Relaxed structures from a DFT study of interstitial H in amorphous In-Ga oxide (In:Ga = 1:1)

They can include metastable forms and reference structures, such as a clean host or a free molecule. Learned potentials proposed many of the starting structures, and made any amorphous part.

A periodic cell (Ga36HIn36O108, charge +1), relaxed in r2SCAN:
181
Lattice="13.1988 0 0 0 13.1988 0 0 0 13.1988" pbc="T T T"
O 6.368 3.51 0.064
Ga 7.46 12.26 0.087
In 6.948 7.562 0.199
In 4.795 10.07 0.204
In 12.337 9.585 0.34
Ga 5.091 4.773 0.437
Ga 6.071 1.672 0.481
O 8.936 6.889 0.476
Ga 10.494 12.98 0.497
O 0.696 3.829 0.586
O 2.529 6.165 0.568
O 2.922 9.091 0.671
O 1.373 11.814 1.053
In 8.904 3.058 1.274
O 6.499 9.26 1.3
O 11.63 11.678 1.258
O 12.817 1.167 1.397
O 5.786 6.147 1.509
O 10.928 3.596 1.638
O 10.605 9.146 1.596
O 4.85 0.933 1.708
O 9.922 1.065 1.732
O 11.932 6.811 1.747
O 4.003 11.208 1.688
O 3.937 3.967 1.752
In 12.643 4.888 1.835
Ga 10.148 7.36 1.758
Ga 2.284 10.321 1.922
O 7.171 12.226 1.897
Ga 13.137 12.612 1.878
O 7.273 1.998 2.114
O 0.42 9.345 2.051
Ga 11.563 2.064 2.485
Ga 4.038 2.293 2.597
In 2.968 5.761 2.574
O 8.183 4.329 2.864
Ga 13.154 7.755 2.887
In 5.266 12.283 2.888
O 0.978 6.177 3.047
Ga 6.908 9.296 3.041
In 10.454 10.49 3.121
In 8.329 0.372 3.217
O 2.429 1.69 3.303
O 12.911 3.448 3.341
Ga 5.855 6.314 3.382
O 9.741 6.897 3.473
O 4.181 7.113 3.599
Ga 6.884 3.144 3.666
O 13.055 12.549 3.683
O 7.025 7.626 3.812
O 2.443 10.157 3.766
O 9.927 12.335 3.813
Ga 1.392 3.08 3.896
Ga 9.224 5.228 4.032
O 8.525 9.786 3.967
O 5.143 2.512 4.067
O 5.664 10.197 4.058
O 11.296 1.524 4.228
O 2.612 4.41 4.201
O 6.077 4.856 4.54
O 8.033 1.998 4.639
O 6.961 12.573 4.587
O 4.26 12.895 4.629
O 12.918 7.741 4.68
In 3.997 8.955 4.739
O 11.848 10.317 4.661
In 0.708 10.848 4.667
Ga 11.469 12.928 4.7
O 10.506 4.431 5.029
In 8.77 7.893 5.117
In 2.572 0.778 5.253
In 12.075 3.091 5.414
In 1.18 6.351 5.447
In 4.254 3.808 5.505
O 0.879 2.326 5.565
In 7.391 10.744 5.597
O 8.43 5.882 5.679
O 2.501 7.999 5.804
Ga 5.633 13.079 5.805
O 1.407 12.466 5.88
O 13.148 4.783 6.339
In 12.154 8.916 6.279
Ga 7.764 1.931 6.453
Ga 6.841 5.278 6.494
O 10.261 8.187 6.513
O 11.286 12.645 6.459
O 3.281 2.211 6.645
O 5.441 6.776 6.6
O 4.972 9.554 6.642
H 9.829 11.812 6.649
O 6.02 1.381 6.741
Ga 9.738 4.352 6.724
O 2.809 5.125 6.674
O 0.721 10.138 6.705
O 7.654 8.896 6.76
O 8.064 3.661 6.9
O 9.045 11.278 6.985
O 5.466 4.194 7.137
O 10.944 2.933 7.189
O 6.324 11.813 7.151
In 1.572 3.465 7.312
O 0.285 7.445 7.294
Ga 1.831 8.735 7.43
O 3.786 12.612 7.387
Ga 6.042 8.271 7.469
Ga 1.961 11.756 7.453
O 8.76 0.918 7.628
Ga 3.982 6.173 7.628
Ga 4.7 10.987 7.821
In 12.307 5.908 8.046
O 10.289 5.424 8.148
In 9.431 9.345 8.079
O 2.905 10.288 8.1
In 12.061 11.984 8.21
In 4.521 1.244 8.263
O 11.558 9.905 8.295
Ga 10.252 1.763 8.387
O 7.197 5.666 8.386
O 2.97 7.525 8.416
In 7.864 12.447 8.605
O 0.878 12.365 8.834
O 0.845 4.898 8.885
O 1.085 2.254 9.039
Ga 5.802 4.255 8.99
O 11.509 0.623 9.113
Ga 8.792 6.134 9.061
O 4.377 3.014 9.253
O 4.519 5.593 9.341
O 5.931 8.216 9.3
O 9.387 7.803 9.518
O 1.147 9.068 9.499
O 8.25 10.53 9.546
O 6.267 0.371 9.626
In 1.522 6.874 9.748
O 4.94 10.825 9.72
Ga 1.456 0.629 9.861
O 9.564 2.559 9.915
O 3.306 0.592 9.984
O 12.546 7.085 9.976
In 2.961 9.816 10.222
Ga 0.708 3.67 10.28
In 12.462 9.491 10.259
O 6.764 3.449 10.4
O 11.204 11.44 10.422
O 8.944 13.056 10.404
In 6.611 9.69 10.626
Ga 10.772 0.052 10.695
In 7.771 1.592 10.757
O 8.821 5.484 10.819
In 4.918 6.963 10.775
In 4.812 12.646 11.031
O 12.344 3.2 11.148
In 3.887 2.621 11.181
In 10.417 3.982 11.209
O 2.926 7.799 11.207
O 1.071 5.468 11.402
In 9.524 10.528 11.355
O 0.911 0.271 11.638
O 1.833 2.922 11.621
In 9.654 7.337 11.669
Ga 7.407 4.471 11.803
Ga 12.715 6.472 11.755
O 11.037 9.008 11.81
O 3.128 11.271 11.753
O 8.169 8.932 11.899
O 0.256 10.477 11.973
O 6.313 5.97 12.084
O 5.416 8.583 12.058
O 4.889 1.198 12.221
O 3.889 4.508 12.21
O 11.128 5.774 12.168
O 6.17 11.378 12.235
O 11.241 0.748 12.313
Ga 1.427 11.822 12.356
O 8.852 3.432 12.469
In 13.196 1.979 12.675
O 0.293 7.825 12.722
O 7.489 0.845 12.762
Ga 2.076 4.586 12.771
Ga 2.126 7.759 12.944
O 9.227 11.76 13.04

A periodic cell (Ga36HIn36O108, charge +1), relaxed in HSE06:
181
Lattice="13.1988 0 0 0 13.1988 0 0 0 13.1988" pbc="T T T"
O 6.345 3.506 0.049
Ga 7.449 12.277 0.068
In 6.954 7.547 0.201
In 4.827 10.052 0.222
In 12.348 9.581 0.336
Ga 6.059 1.679 0.468
Ga 5.079 4.764 0.45
O 8.947 6.927 0.47
Ga 10.494 12.977 0.492
O 0.683 3.833 0.579
O 2.527 6.168 0.581
O 2.938 9.102 0.648
O 1.371 11.807 1.044
O 11.632 11.679 1.239
In 8.924 3.055 1.3
O 6.508 9.234 1.309
O 12.817 1.161 1.383
O 5.803 6.133 1.509
O 10.642 9.137 1.617
O 4.85 0.96 1.714
O 9.927 1.06 1.732
O 10.941 3.584 1.665
O 4.017 11.2 1.682
O 3.937 3.98 1.777
O 11.935 6.779 1.762
Ga 10.161 7.356 1.761
In 12.654 4.868 1.857
Ga 2.291 10.317 1.906
O 7.149 12.252 1.878
Ga 13.133 12.604 1.866
O 0.437 9.314 2.024
O 7.286 2.002 2.108
Ga 11.577 2.051 2.49
Ga 4.04 2.308 2.616
In 2.964 5.76 2.589
O 8.206 4.309 2.893
Ga 13.156 7.744 2.882
In 5.254 12.298 2.872
O 0.985 6.17 3.064
Ga 6.897 9.283 3.053
In 10.454 10.476 3.133
In 8.322 0.359 3.207
O 2.442 1.701 3.342
O 12.932 3.438 3.356
Ga 5.858 6.308 3.384
O 9.731 6.898 3.471
O 4.186 7.115 3.586
Ga 6.896 3.133 3.671
O 2.433 10.148 3.75
O 13.047 12.537 3.669
O 7.028 7.617 3.815
O 9.936 12.332 3.78
Ga 1.405 3.085 3.938
Ga 9.231 5.234 4.049
O 8.518 9.782 3.968
O 5.151 2.533 4.074
O 5.653 10.175 4.067
O 11.319 1.522 4.234
O 2.633 4.407 4.214
O 6.087 4.861 4.547
O 8.018 1.961 4.639
O 11.873 10.304 4.632
O 6.97 12.545 4.579
O 4.283 12.907 4.622
O 12.909 7.737 4.671
In 3.982 8.949 4.734
In 0.718 10.861 4.659
Ga 11.466 12.923 4.687
O 10.516 4.433 5.04
In 8.764 7.893 5.117
In 2.602 0.779 5.268
In 12.078 3.094 5.424
In 4.264 3.812 5.519
In 1.156 6.367 5.455
O 0.876 2.34 5.596
In 7.394 10.734 5.599
O 8.436 5.893 5.684
O 2.491 7.992 5.798
Ga 5.655 13.063 5.799
O 1.441 12.46 5.859
O 13.155 4.797 6.346
In 12.155 8.928 6.26
O 11.28 12.594 6.436
Ga 7.762 1.928 6.454
Ga 6.848 5.274 6.497
O 10.251 8.255 6.487
O 5.439 6.764 6.628
O 4.947 9.544 6.65
O 6.027 1.357 6.748
O 3.285 2.212 6.65
Ga 9.751 4.351 6.73
O 2.818 5.108 6.691
O 0.725 10.136 6.685
H 9.823 11.795 6.65
O 7.643 8.898 6.755
O 8.078 3.659 6.867
O 9.033 11.279 6.989
O 5.484 4.177 7.141
O 6.32 11.797 7.144
O 10.938 2.924 7.193
In 1.573 3.475 7.32
O 0.263 7.463 7.283
Ga 1.824 8.731 7.424
Ga 1.955 11.755 7.447
O 3.782 12.607 7.391
Ga 6.034 8.274 7.465
O 8.746 0.928 7.645
Ga 3.978 6.166 7.643
Ga 4.689 10.983 7.821
O 10.307 5.44 8.133
In 12.323 5.917 8.054
In 9.43 9.354 8.081
O 2.888 10.287 8.105
In 12.046 11.994 8.202
In 4.523 1.243 8.261
O 11.558 9.926 8.303
Ga 10.234 1.775 8.406
O 7.217 5.647 8.383
O 2.942 7.508 8.413
In 7.854 12.444 8.603
O 0.859 12.391 8.8
O 0.837 4.904 8.895
O 1.08 2.268 9.038
Ga 5.815 4.256 8.995
O 11.478 0.61 9.107
Ga 8.805 6.131 9.059
O 4.417 2.995 9.28
O 5.936 8.225 9.298
O 4.537 5.598 9.35
O 9.386 7.806 9.502
O 1.143 9.071 9.518
O 6.254 0.355 9.622
O 8.247 10.538 9.552
O 4.929 10.817 9.719
Ga 1.451 0.636 9.848
In 1.522 6.886 9.766
O 9.564 2.567 9.942
O 3.298 0.596 9.968
O 12.561 7.088 9.97
In 2.951 9.821 10.22
Ga 0.694 3.674 10.283
In 12.457 9.504 10.258
O 6.797 3.454 10.397
O 11.174 11.437 10.432
O 8.925 13.078 10.382
In 6.611 9.696 10.621
Ga 10.748 0.044 10.694
In 7.746 1.585 10.732
O 8.827 5.492 10.816
In 4.94 6.978 10.767
In 4.792 12.644 11.024
In 3.867 2.615 11.188
O 12.335 3.213 11.164
In 10.408 3.988 11.235
O 2.945 7.803 11.203
O 1.072 5.48 11.406
In 9.524 10.513 11.364
O 0.905 0.281 11.626
O 1.82 2.928 11.615
Ga 12.716 6.486 11.749
In 9.652 7.341 11.658
O 3.095 11.289 11.712
Ga 7.407 4.473 11.812
O 11.041 9.002 11.804
O 8.174 8.935 11.88
O 0.229 10.494 11.972
O 11.127 5.795 12.14
O 6.314 5.975 12.078
O 5.437 8.584 12.059
O 4.864 1.188 12.215
O 3.872 4.481 12.236
O 6.152 11.382 12.237
O 11.234 0.74 12.304
Ga 1.412 11.829 12.344
O 8.862 3.496 12.523
O 7.466 0.856 12.735
In 13.192 1.979 12.666
O 0.307 7.83 12.711
Ga 2.064 4.593 12.774
Ga 2.139 7.756 12.942
O 9.213 11.777 13.019

A periodic cell (Ga36HIn36O108, charge +1), relaxed in r2SCAN:
181
Lattice="13.1988 0 0 0 13.1988 0 0 0 13.1988" pbc="T T T"
O 6.299 3.506 0.065
Ga 7.386 12.269 0.121
In 12.291 9.643 0.204
In 7.036 7.575 0.27
In 4.942 9.979 0.307
Ga 10.431 12.983 0.435
Ga 6.044 1.693 0.486
O 0.634 3.781 0.538
Ga 5.093 4.815 0.464
O 9.028 6.916 0.543
O 3.04 9.009 0.597
O 2.208 6.174 0.65
O 1.316 11.804 0.904
O 11.615 11.671 1.084
O 12.877 1.105 1.421
In 8.9 3.069 1.373
O 6.65 9.285 1.384
O 3.907 11.35 1.375
O 5.789 6.191 1.551
O 4.774 0.991 1.654
O 9.914 1.038 1.745
O 10.945 3.519 1.665
O 3.856 4.039 1.736
O 10.758 9.159 1.652
O 0.57 9.283 1.676
Ga 2.295 10.323 1.702
In 12.565 4.839 1.755
O 12.021 6.799 1.812
Ga 10.215 7.403 1.831
Ga 13.1 12.522 1.809
O 7.056 12.275 1.939
O 7.239 2.037 2.132
Ga 11.569 1.965 2.447
Ga 4.03 2.362 2.574
In 2.899 5.837 2.601
Ga 0.012 7.924 2.803
In 5.088 12.254 2.765
O 8.191 4.4 2.891
In 8.284 0.396 3.183
Ga 6.982 9.496 3.182
O 13.004 3.514 3.31
In 10.838 10.423 3.256
O 2.508 1.652 3.373
Ga 5.865 6.405 3.427
O 1.036 6.53 3.424
O 9.757 6.977 3.538
O 2.535 10.183 3.535
O 12.791 11.988 3.556
Ga 6.892 3.218 3.678
O 4.155 7.101 3.663
O 5.464 10.31 3.764
O 9.942 12.366 3.809
Ga 1.44 3.025 3.93
O 6.961 7.774 3.917
O 5.147 2.593 4.022
O 8.691 9.818 4.003
Ga 9.219 5.31 4.069
O 11.525 1.431 4.185
O 2.589 4.443 4.192
O 12.615 9.014 4.17
O 8.05 2.055 4.607
O 6.094 4.916 4.556
In 0.878 10.621 4.627
O 4.534 12.894 4.641
In 4.035 9.022 4.664
O 7.421 12.507 4.809
Ga 11.535 12.847 4.773
O 10.5 4.434 5.004
In 8.698 7.968 5.22
In 2.819 0.692 5.313
In 12.135 3.151 5.312
O 11.115 10.792 5.344
In 4.285 3.838 5.481
In 1.422 6.301 5.52
In 8.961 11.331 5.541
O 0.899 2.309 5.576
O 2.339 8.239 5.646
O 8.439 5.913 5.707
O 1.506 12.381 5.66
Ga 5.936 12.813 5.82
O 0.012 4.81 6.282
In 12.038 9.07 6.328
Ga 7.709 1.927 6.413
Ga 6.862 5.322 6.523
O 3.327 2.246 6.63
O 5.511 6.814 6.619
O 10.283 8.116 6.587
O 4.87 9.537 6.604
O 11.575 13.177 6.573
O 6.015 1.277 6.663
Ga 9.739 4.273 6.71
O 2.872 5.129 6.665
O 0.617 10.202 6.705
O 8.039 3.65 6.888
O 7.729 8.864 6.907
O 0.192 7.479 7.007
O 10.992 2.892 7.063
O 5.444 4.265 7.154
In 1.587 3.429 7.282
O 6.315 11.74 7.292
O 3.658 12.631 7.34
Ga 6.054 8.379 7.44
Ga 1.796 8.761 7.391
Ga 1.824 11.774 7.381
O 8.76 0.835 7.456
O 9.437 11.351 7.542
Ga 10.562 1.225 7.561
Ga 4.112 6.124 7.641
Ga 4.64 11.001 7.764
In 12.315 5.918 7.928
O 2.822 10.316 8.046
O 10.318 5.337 8.124
In 4.553 1.186 8.222
O 2.934 7.444 8.241
In 9.379 9.28 8.195
In 11.794 11.903 8.31
O 7.219 5.62 8.436
O 11.581 9.833 8.475
In 7.852 12.369 8.637
O 0.736 12.389 8.738
O 0.872 4.876 8.83
O 1.061 2.251 8.996
Ga 5.837 4.241 9.013
O 11.375 0.614 9.079
Ga 8.847 6.069 9.06
O 4.448 2.967 9.235
O 5.839 8.215 9.293
O 4.506 5.56 9.387
O 1.199 8.912 9.41
O 6.178 0.33 9.593
O 9.467 7.713 9.562
In 1.652 6.75 9.707
O 8.193 10.449 9.674
O 4.876 10.792 9.701
Ga 1.41 0.601 9.767
O 3.258 0.603 9.949
O 12.574 6.97 9.869
In 2.985 9.761 10.141
Ga 0.706 3.644 10.243
In 12.522 9.16 10.239
O 9.512 2.299 10.37
O 6.771 3.461 10.449
O 8.777 12.945 10.484
Ga 10.415 0.649 10.635
O 11.118 11.688 10.595
In 6.556 9.647 10.654
In 7.542 1.503 10.786
O 8.866 5.438 10.815
In 4.974 6.92 10.818
In 4.706 12.599 11.01
O 12.341 3.21 11.123
H 11.935 11.541 11.131
In 3.887 2.641 11.157
O 2.967 7.736 11.169
In 10.393 3.942 11.306
O 1.099 5.43 11.366
In 9.44 10.599 11.392
O 0.836 0.304 11.548
O 1.849 2.926 11.603
O 2.985 11.271 11.598
Ga 12.741 6.398 11.672
In 9.651 7.316 11.699
O 10.985 9.047 11.749
O 0.049 10.628 11.76
Ga 7.425 4.475 11.853
O 8.16 8.877 11.943
O 4.963 1.208 12.126
O 6.356 5.972 12.148
O 5.453 8.529 12.113
O 3.862 4.588 12.238
O 11.176 5.773 12.218
O 6.129 11.375 12.242
Ga 1.35 11.853 12.217
O 11.184 0.837 12.326
O 0.297 7.928 12.398
In 13.15 1.943 12.643
O 8.88 3.726 12.703
O 7.496 0.864 12.837
Ga 2.051 4.556 12.784
Ga 2.096 7.761 12.889
O 9.142 11.743 13.121

A periodic cell (Ga36HIn36O108, charge +1), relaxed in HSE06:
181
Lattice="13.1988 0 0 0 13.1988 0 0 0 13.1988" pbc="T T T"
O 6.287 3.499 0.053
Ga 7.374 12.277 0.104
In 12.308 9.632 0.2
In 7.04 7.565 0.262
In 4.953 9.967 0.316
Ga 10.432 12.969 0.419
Ga 6.018 1.691 0.471
O 0.614 3.784 0.527
Ga 5.083 4.799 0.48
O 9.039 6.956 0.535
O 3.045 9.016 0.582
O 2.232 6.169 0.659
O 1.313 11.791 0.897
O 11.611 11.665 1.08
O 12.862 1.096 1.404
In 8.892 3.079 1.382
O 6.646 9.262 1.385
O 3.916 11.329 1.387
O 5.815 6.173 1.544
O 4.78 1 1.675
O 9.902 1.022 1.727
O 10.939 3.496 1.692
O 10.799 9.146 1.667
O 0.576 9.266 1.671
Ga 2.298 10.31 1.702
O 3.87 4.046 1.774
In 12.554 4.808 1.769
O 12.024 6.765 1.849
Ga 10.226 7.397 1.835
Ga 13.099 12.515 1.796
O 7.046 12.289 1.922
O 7.247 2.04 2.126
Ga 11.538 1.922 2.433
Ga 4.037 2.366 2.599
In 2.897 5.838 2.619
Ga 0.017 7.92 2.812
In 5.091 12.246 2.762
O 8.203 4.384 2.914
In 8.27 0.39 3.175
Ga 6.974 9.477 3.183
In 10.835 10.422 3.249
O 13.031 3.538 3.33
O 2.519 1.666 3.41
Ga 5.871 6.398 3.419
O 1.062 6.552 3.449
O 9.741 6.976 3.533
O 2.52 10.16 3.537
O 12.8 12.003 3.547
O 4.169 7.112 3.633
Ga 6.897 3.211 3.685
O 5.457 10.293 3.755
O 9.94 12.367 3.792
O 6.963 7.765 3.919
O 5.153 2.603 4.041
Ga 1.454 3.039 3.967
O 8.684 9.814 4
Ga 9.216 5.316 4.084
O 11.538 1.43 4.179
O 2.608 4.451 4.213
O 12.632 9.025 4.17
O 8.036 2.03 4.604
O 6.095 4.918 4.557
In 0.876 10.643 4.615
O 4.555 12.889 4.635
In 4.03 9.014 4.661
O 7.427 12.497 4.803
Ga 11.532 12.844 4.762
O 10.505 4.447 5.013
In 8.691 7.968 5.221
In 2.852 0.682 5.318
In 12.134 3.167 5.299
O 11.122 10.802 5.313
In 4.291 3.836 5.499
In 1.425 6.299 5.536
In 8.969 11.328 5.516
O 0.882 2.335 5.599
O 8.434 5.924 5.708
O 2.374 8.203 5.671
O 1.534 12.383 5.653
Ga 5.951 12.806 5.821
O 0.015 4.826 6.291
In 12.046 9.088 6.315
Ga 7.708 1.926 6.411
Ga 6.864 5.32 6.528
O 3.321 2.239 6.629
O 5.499 6.796 6.647
O 10.28 8.174 6.562
O 4.871 9.535 6.605
O 11.556 13.153 6.569
O 6.022 1.261 6.675
Ga 9.753 4.268 6.715
O 2.87 5.113 6.687
O 0.634 10.197 6.68
O 8.054 3.648 6.862
O 7.723 8.823 6.918
O 10.993 2.877 7.042
O 0.183 7.493 7.005
O 5.461 4.245 7.157
In 1.579 3.432 7.288
O 6.309 11.741 7.298
O 3.664 12.626 7.344
Ga 6.045 8.37 7.441
Ga 1.8 8.756 7.39
Ga 1.835 11.772 7.374
O 8.758 0.838 7.456
Ga 10.56 1.214 7.543
O 9.393 11.331 7.511
Ga 4.098 6.118 7.66
Ga 4.64 10.997 7.768
In 12.331 5.928 7.931
O 2.818 10.312 8.048
O 10.337 5.351 8.108
In 4.558 1.186 8.225
In 9.367 9.286 8.182
O 2.914 7.427 8.258
In 11.814 11.92 8.32
O 7.239 5.603 8.432
O 11.586 9.865 8.467
In 7.851 12.366 8.627
O 0.74 12.408 8.716
O 0.858 4.885 8.844
O 1.054 2.262 8.998
Ga 5.848 4.24 9.017
O 11.356 0.612 9.072
Ga 8.861 6.071 9.053
O 4.477 2.952 9.258
O 5.843 8.229 9.298
O 4.53 5.562 9.396
O 1.2 8.924 9.424
O 9.472 7.721 9.547
O 6.167 0.327 9.602
In 1.64 6.765 9.725
O 8.196 10.46 9.685
O 4.865 10.788 9.705
Ga 1.412 0.611 9.76
O 3.254 0.606 9.934
O 12.586 6.991 9.869
In 2.978 9.769 10.141
Ga 0.685 3.649 10.245
In 12.516 9.175 10.223
O 9.511 2.317 10.419
O 6.799 3.462 10.444
O 8.77 12.977 10.445
Ga 10.404 0.666 10.63
O 11.101 11.675 10.592
In 6.556 9.659 10.654
In 7.54 1.505 10.764
O 8.874 5.448 10.809
In 4.99 6.942 10.805
In 4.693 12.603 11.007
O 12.327 3.223 11.138
H 11.909 11.534 11.134
In 3.862 2.633 11.158
O 2.978 7.74 11.168
In 10.384 3.961 11.331
O 1.095 5.445 11.372
In 9.447 10.575 11.391
O 0.838 0.311 11.541
O 1.831 2.934 11.592
O 2.962 11.285 11.569
Ga 12.741 6.419 11.671
In 9.649 7.321 11.687
O 10.998 9.04 11.746
O 0.031 10.633 11.759
Ga 7.419 4.48 11.854
O 8.164 8.875 11.927
O 4.898 1.194 12.145
O 6.353 5.979 12.133
O 5.467 8.537 12.11
O 11.174 5.797 12.197
O 6.11 11.374 12.245
Ga 1.338 11.854 12.21
O 11.191 0.817 12.314
O 3.846 4.543 12.269
O 0.313 7.926 12.414
In 13.145 1.942 12.632
O 8.881 3.792 12.739
O 7.452 0.863 12.805
Ga 2.036 4.558 12.785
Ga 2.112 7.75 12.892
O 9.128 11.756 13.085
